Computed values

LAK on r2SCAN geometries run on amorphous Ga-Zn oxide (Ga:Zn = 1:1), Ga atom (neighbours O at 1.88, 1.88 and 1.89 Å; nearest metal Zn at 2.94 Å; 1.81 Å from the defect) with the most spin in its sphere at an O vacancy (charge +1; the missing O was bonded to 2 Ga and 1 Zn; nearest metals Ga at 1.8 Å, Zn at 2.5 Å, Ga at 2.7 Å, Zn at 3.6 Å and Ga at 3.7 Å) (remark: a learned potential made the glass; this form is never the stable one in HSE06) finished: s-channel spin population in the atom's projector augmented-wave sphere = 0.178 electrons, p component of the local spin magnetization in the PAW sphere = 0.125 electrons, net spin of d character in the atom's projector augmented-wave sphere = -0.003 electrons
DFT (r2SCAN) run on amorphous InGaZnO4 (cooled at 270 K/ps), In atom (neighbours O at 2.09, 2.09, 2.11, 2.18 and 2.24 Å; nearest metal In at 3.10 Å; 7.96 Å from the defect) at an O vacancy holding one H (charge 0; as H on metal; the missing O was bonded to 2 In, 1 Ga and 1 Zn; nearest metals Ga at 1.8 Å, Zn at 1.8 Å, In at 2.3 Å, In at 3.5 Å and In at 3.6 Å) (remark: a learned potential made the glass; this form is never the stable one in HSE06) finished: s-channel spin population in the atom's projector augmented-wave sphere = 0.001 electrons, p component of the local spin magnetization in the PAW sphere = 0.002 electrons, net spin of d character in the atom's projector augmented-wave sphere = 0.001 electrons
HSE06 on r2SCAN geometries run on amorphous 1:1:4 indium-gallium-zinc oxide, O atom (neighbours Zn at 1.99 Å (which has 3 O), In at 2.16 Å (5 O), Zn at 2.16 Å (4 O), In at 2.39 Å (6 O); 2.31 Å from the defect) at an O vacancy holding two H (charge +1; as two H on metals; the missing O was bonded to 2 In and 2 Zn; nearest metals Zn at 2.0 Å, In at 2.0 Å, Zn at 2.2 Å, In at 2.9 Å and Ga at 3.0 Å) (remark: a learned potential made the glass; the structure isn't a minimum in HSE06; this form is never the stable one in HSE06) finished: s-channel spin population in the atom's projector augmented-wave sphere = 0.008 electrons, p component of the local spin magnetization in the PAW sphere = 0.171 electrons
LAK on r2SCAN geometries run on amorphous 1:3:2 indium-gallium-zinc oxide, In atom (neighbours O at 2.05, 2.19, 2.20, 2.20, 2.29 and 2.31 Å; nearest metal Zn at 2.96 Å; 3.79 Å from the defect) at an O vacancy (charge +1; the missing O was bonded to 2 Ga and 2 Zn; nearest metals Zn at 1.6 Å, Ga at 1.8 Å, Ga at 2.3 Å, Zn at 2.4 Å and Ga at 3.4 Å) (remark: a learned potential made the glass; this form is never the stable one in HSE06) finished: s-channel spin population in the atom's projector augmented-wave sphere = 0.001 electrons, p component of the local spin magnetization in the PAW sphere = 0.000 electrons, net spin of d character in the atom's projector augmented-wave sphere = 0.001 electrons
HSE06 on r2SCAN geometries run on amorphous Ga2O3 (a-Ga2O3), O atom (neighbours Ga at 1.83 Å (which has 4 O), Ga at 1.84 Å (4 O), Ga at 1.89 Å (3 O); 2.89 Å from the defect) at an O vacancy (charge +1; the missing O was bonded to 3 Ga; nearest metals Ga at 1.8 Å, Ga at 1.8 Å, Ga at 2.8 Å, Ga at 3.1 Å and Ga at 3.6 Å) (remark: a learned potential made the glass; this form is never the stable one in HSE06) finished: s-channel spin population in the atom's projector augmented-wave sphere = 0.009 electrons, p component of the local spin magnetization in the PAW sphere = 0.042 electrons
LAK on r2SCAN geometries run on amorphous Ga-Zn oxide (Ga:Zn = 5:1), Ga atom (neighbours O at 1.84, 1.86, 1.87 and 1.95 Å; nearest metal Ga at 2.96 Å; 3.73 Å from the defect) at an O vacancy (charge +1; the missing O was bonded to 3 Ga; nearest metals Ga at 1.7 Å, Ga at 1.8 Å, Ga at 2.3 Å, Ga at 3.4 Å and Ga at 3.4 Å) (remark: a learned potential made the glass; this form is never the stable one in HSE06) finished: s-channel spin population in the atom's projector augmented-wave sphere = 0.002 electrons, p component of the local spin magnetization in the PAW sphere = 0.002 electrons, net spin of d character in the atom's projector augmented-wave sphere = 0.001 electrons
DFT (r2SCAN) run on amorphous 1:3:6 indium-gallium-zinc oxide, O atom (neighbours Ga at 1.88 Å (which has 3 O), Zn at 2.00 Å (4 O), Zn at 2.07 Å (5 O), Zn at 2.16 Å (4 O); 3.02 Å from the defect) at an O vacancy (charge +1; the missing O was bonded to 2 Ga and 1 Zn; nearest metals Ga at 1.7 Å, Ga at 1.8 Å, Zn at 2.6 Å, Zn at 3.2 Å and Ga at 3.3 Å) (remark: a learned potential made the glass; this form is never the stable one in HSE06) finished: s-channel spin population in the atom's projector augmented-wave sphere = 0.003 electrons, p component of the local spin magnetization in the PAW sphere = 0.059 electrons
DFT (r2SCAN) run on amorphous 1:2:1 indium-gallium-zinc oxide, Ga atom (neighbours O at 1.88, 1.92, 1.96, 1.97 and 1.98 Å; nearest metal Ga at 2.87 Å; 4.31 Å from the defect) at an O vacancy (charge +1; the missing O was bonded to 3 In; nearest metals In at 2.0 Å, In at 2.2 Å, In at 2.8 Å, Ga at 3.3 Å and Ga at 3.9 Å) (remark: a learned potential made the glass; this form is never the stable one in HSE06) finished: s-channel spin population in the atom's projector augmented-wave sphere = 0.004 electrons, p component of the local spin magnetization in the PAW sphere = 0.000 electrons, net spin of d character in the atom's projector augmented-wave sphere = 0.001 electrons
LAK on r2SCAN geometries run on amorphous Ga-Zn oxide (Ga:Zn = 1:5), Ga atom (neighbours O at 1.82, 1.85 and 1.86 Å; nearest metal Ga at 2.90 Å; 2.0 Å from the defect) with the most spin in its sphere at an O vacancy (charge +1; the missing O was bonded to 2 Ga and 1 Zn; nearest metals Ga at 1.8 Å, Ga at 2.0 Å, Zn at 2.6 Å, Zn at 3.0 Å and Zn at 3.4 Å) (remark: a learned potential made the glass; this form is never the stable one in HSE06) finished: s-channel spin population in the atom's projector augmented-wave sphere = 0.042 electrons, p component of the local spin magnetization in the PAW sphere = 0.070 electrons, net spin of d character in the atom's projector augmented-wave sphere = 0.012 electrons
DFT (r2SCAN) run on amorphous 5:1:6 indium-gallium-zinc oxide, Zn atom (neighbours O at 1.92, 2.00, 2.08 and 2.20 Å; H at 1.87 Å; nearest metal Zn at 2.60 Å; 1.87 Å from the defect) at an O vacancy holding one H (charge 0; as H on metal; the missing O was bonded to 2 In and 2 Zn; nearest metals Zn at 1.9 Å, Zn at 2.1 Å, In at 2.1 Å, In at 2.3 Å and In at 3.7 Å) (remark: a learned potential made the glass; this form is never the stable one in HSE06) finished: s-channel spin population in the atom's projector augmented-wave sphere = 0.005 electrons, p component of the local spin magnetization in the PAW sphere = 0.009 electrons, net spin of d character in the atom's projector augmented-wave sphere = 0.021 electrons
DFT (r2SCAN) run on amorphous 1:4:1 indium-gallium-zinc oxide, Zn atom (neighbours O at 1.95, 2.01, 2.05 and 2.26 Å; nearest metal Ga at 2.81 Å; 1.78 Å from the defect) at an O vacancy (charge +1; the missing O was bonded to 2 Ga and 1 Zn; nearest metals Zn at 1.8 Å, Ga at 1.8 Å, Ga at 2.3 Å, Zn at 3.5 Å and In at 3.6 Å) (remark: a learned potential made the glass; this form is never the stable one in HSE06) finished: s-channel spin population in the atom's projector augmented-wave sphere = 0.033 electrons, p component of the local spin magnetization in the PAW sphere = 0.043 electrons, net spin of d character in the atom's projector augmented-wave sphere = 0.018 electrons
HSE06 on r2SCAN geometries run on amorphous In-Zn oxide (In:Zn = 1:3), Zn atom (neighbours O at 1.96, 1.98, 1.99 and 2.05 Å; nearest metal Zn at 2.86 Å; 3.84 Å from the defect) at interstitial H (charge 0; as H on metal; nearest metals Zn at 1.9 Å, Zn at 2.2 Å, Zn at 2.7 Å, Zn at 2.7 Å and Zn at 2.9 Å) (remark: a learned potential made the glass; this form is never the stable one in HSE06) finished: s-channel spin population in the atom's projector augmented-wave sphere = 0.000 electrons, p component of the local spin magnetization in the PAW sphere = 0.003 electrons, net spin of d character in the atom's projector augmented-wave sphere = 0.003 electrons
DFT (r2SCAN) run on amorphous ternary oxide containing indium and gallium in a mole ratio of 1 to 1, O atom (neighbours Ga at 1.80 Å (which has 5 O), Ga at 1.86 Å (4 O), In at 2.07 Å (4 O); 3.74 Å from the defect) at an O vacancy holding one H (charge 0; as H on metal; the missing O was bonded to 3 In; nearest metals In at 1.9 Å, In at 2.1 Å, Ga at 3.2 Å, In at 3.3 Å and In at 3.5 Å) (remark: a learned potential made the glass; it may ionize in a larger cell; this form is never the stable one in HSE06) finished: s-channel spin population in the atom's projector augmented-wave sphere = 0.006 electrons, p component of the local spin magnetization in the PAW sphere = 0.050 electrons
HSE06 on r2SCAN geometries run on amorphous ternary oxide containing indium and zinc in a mole ratio of 1 to 2, In atom (neighbours O at 2.06, 2.07, 2.08 and 2.09 Å; H at 1.96 Å; nearest metal Zn at 2.85 Å; 1.96 Å from the defect) at interstitial H (charge 0; as H on metal; nearest metals Zn at 1.7 Å, In at 2.0 Å, Zn at 2.3 Å, In at 2.8 Å and In at 2.9 Å) (remark: a learned potential made the glass; the structure isn't a minimum in HSE06; this form is never the stable one in HSE06) finished: s-channel spin population in the atom's projector augmented-wave sphere = -0.010 electrons, p component of the local spin magnetization in the PAW sphere = 0.001 electrons, net spin of d character in the atom's projector augmented-wave sphere = 0.022 electrons
HSE06 on r2SCAN geometries run on amorphous 3:1:1 indium-gallium-zinc oxide, Ga atom (neighbours O at 1.79, 1.81 and 1.82 Å; nearest metal Zn at 2.89 Å; 1.99 Å from the defect) at an O vacancy (charge +1; the missing O was bonded to 2 In and 1 Ga; nearest metals In at 1.7 Å, Ga at 2.0 Å, In at 2.3 Å, In at 3.0 Å and In at 3.4 Å) (remark: a learned potential made the glass; it may ionize in a larger cell; this form is never the stable one in HSE06) finished: s-channel spin population in the atom's projector augmented-wave sphere = 0.025 electrons, p component of the local spin magnetization in the PAW sphere = 0.048 electrons, net spin of d character in the atom's projector augmented-wave sphere = 0.015 electrons
DFT (r2SCAN) run on amorphous In-Ga-Zn oxide (In:Ga:Zn = 3:2:1), In atom (neighbours O at 2.08, 2.14, 2.16, 2.16 and 2.25 Å; nearest metal Zn at 3.07 Å; 4.17 Å from the defect) at an O vacancy holding one H (charge 0; as H on metal; the missing O was bonded to 1 In, 1 Ga and 1 Zn; nearest metals Zn at 1.9 Å, Ga at 1.9 Å, In at 2.2 Å, Ga at 3.3 Å and Ga at 3.8 Å) (remark: a learned potential made the glass; this form is never the stable one in HSE06) finished: s-channel spin population in the atom's projector augmented-wave sphere = 0.004 electrons, p component of the local spin magnetization in the PAW sphere = 0.002 electrons, net spin of d character in the atom's projector augmented-wave sphere = 0.001 electrons
LAK on r2SCAN geometries run on amorphous 3:1:2 indium-gallium-zinc oxide, In atom (neighbours O at 2.14, 2.14, 2.18, 2.23, 2.34 and 2.35 Å; nearest metal In at 3.13 Å; 4.42 Å from the defect) at an O vacancy (charge +1; the missing O was bonded to 3 In; nearest metals In at 2.0 Å, In at 2.0 Å, In at 2.2 Å, Ga at 3.5 Å and Zn at 3.7 Å) (remark: a learned potential made the glass; this form is never the stable one in HSE06) finished: s-channel spin population in the atom's projector augmented-wave sphere = 0.004 electrons, p component of the local spin magnetization in the PAW sphere = 0.003 electrons, net spin of d character in the atom's projector augmented-wave sphere = 0.001 electrons
HSE06 on r2SCAN geometries run on amorphous ternary oxide containing indium and zinc in a mole ratio of 1 to 1, O atom (neighbours In at 2.10 Å (which has 5 O), Zn at 2.11 Å (4 O), In at 2.17 Å (6 O), In at 2.25 Å (5 O); 2.44 Å from the defect) at an O vacancy holding two H (charge +1; as two H on metals; the missing O was bonded to 2 In and 1 Zn; nearest metals Zn at 1.8 Å, In at 2.1 Å, In at 2.2 Å, In at 3.2 Å and In at 3.4 Å) (remark: a learned potential made the glass; the structure isn't a minimum in HSE06; this form is never the stable one in HSE06) finished: s-channel spin population in the atom's projector augmented-wave sphere = 0.003 electrons, p component of the local spin magnetization in the PAW sphere = 0.083 electrons
DFT (r2SCAN) run on amorphous In-Zn oxide (In:Zn = 1:5), O atom (neighbours Zn at 2.01 Å (which has 4 O), Zn at 2.02 Å (4 O), In at 2.06 Å (4 O), Zn at 2.07 Å (4 O); 2.97 Å from the defect) at an O vacancy (charge +1; the missing O was bonded to 2 In and 2 Zn; nearest metals Zn at 2.0 Å, In at 2.3 Å, Zn at 2.5 Å, In at 2.9 Å and Zn at 3.3 Å) (remark: a learned potential made the glass; it may ionize in a larger cell; this form is never the stable one in HSE06) finished: s-channel spin population in the atom's projector augmented-wave sphere = 0.008 electrons, p component of the local spin magnetization in the PAW sphere = 0.054 electrons
DFT (r2SCAN) run on amorphous 2:1:3 indium-gallium-zinc oxide, In atom (neighbours O at 2.09, 2.13, 2.15, 2.15 and 2.23 Å; nearest metal Zn at 3.01 Å; 4.16 Å from the defect) at an O vacancy (charge +1; the missing O was bonded to 2 In, 1 Ga and 1 Zn; nearest metals In at 2.4 Å, In at 2.4 Å, Zn at 2.5 Å, Ga at 2.7 Å and Ga at 3.2 Å) (remark: a learned potential made the glass; it may ionize in a larger cell; this form is never the stable one in HSE06) finished: s-channel spin population in the atom's projector augmented-wave sphere = 0.002 electrons, p component of the local spin magnetization in the PAW sphere = 0.001 electrons, net spin of d character in the atom's projector augmented-wave sphere = 0.001 electrons
DFT (r2SCAN) run on amorphous 2:3:1 indium-gallium-zinc oxide, Ga atom (neighbours O at 1.86, 1.91, 1.93 and 2.16 Å; nearest metal Ga at 2.96 Å; 1.78 Å from the defect) with the most spin in its sphere at an O vacancy (charge +1; the missing O was bonded to 1 In, 2 Ga and 1 Zn; nearest metals Ga at 1.8 Å, Ga at 2.3 Å, In at 2.3 Å, Zn at 2.8 Å and Ga at 3.4 Å) (remark: a learned potential made the glass; this form is never the stable one in HSE06) finished: s-channel spin population in the atom's projector augmented-wave sphere = 0.082 electrons, p component of the local spin magnetization in the PAW sphere = 0.092 electrons, net spin of d character in the atom's projector augmented-wave sphere = 0.009 electrons
LAK on r2SCAN geometries run on amorphous ternary oxide containing indium and gallium in a mole ratio of 1 to 5, Ga atom (neighbours O at 1.85, 1.88 and 1.91 Å; H at 1.57 Å; nearest metal In at 3.18 Å; 1.56 Å from the defect) at an O vacancy holding one H (charge 0; as H on metal; the missing O was bonded to 1 In and 2 Ga; nearest metals Ga at 1.9 Å, In at 2.1 Å, Ga at 2.1 Å, Ga at 3.1 Å and Ga at 3.6 Å) (remark: a learned potential made the glass; this form is never the stable one in HSE06) finished: s-channel spin population in the atom's projector augmented-wave sphere = 0.013 electrons, p component of the local spin magnetization in the PAW sphere = 0.021 electrons, net spin of d character in the atom's projector augmented-wave sphere = 0.002 electrons
DFT (r2SCAN) run on amorphous 1:1:2 indium-gallium-zinc oxide, In atom (neighbours O at 2.13, 2.13, 2.20, 2.21, 2.21 and 2.38 Å; nearest metal Zn at 2.94 Å; 4.74 Å from the defect) at an O vacancy (charge +1; the missing O was bonded to 1 Ga and 2 Zn; nearest metals Ga at 1.8 Å, Zn at 2.0 Å, Zn at 2.4 Å, Zn at 3.5 Å and Zn at 3.7 Å) (remark: a learned potential made the glass; this form is never the stable one in HSE06) finished: s-channel spin population in the atom's projector augmented-wave sphere = 0.003 electrons, p component of the local spin magnetization in the PAW sphere = 0.003 electrons, net spin of d character in the atom's projector augmented-wave sphere = 0.001 electrons
LAK on r2SCAN geometries run on amorphous ternary oxide containing indium and gallium in a mole ratio of 3 to 1, O atom (neighbours Ga at 1.90 Å (which has 3 O), In at 2.14 Å (5 O), In at 2.23 Å (6 O), In at 2.49 Å (6 O); 2.81 Å from the defect) at an O vacancy (charge +1; the missing O was bonded to 2 In and 1 Ga; nearest metals Ga at 2.0 Å, In at 2.3 Å, In at 2.4 Å, Ga at 2.9 Å and In at 3.5 Å) (remark: a learned potential made the glass; it may ionize in a larger cell; this form is never the stable one in HSE06) finished: s-channel spin population in the atom's projector augmented-wave sphere = 0.008 electrons, p component of the local spin magnetization in the PAW sphere = 0.037 electrons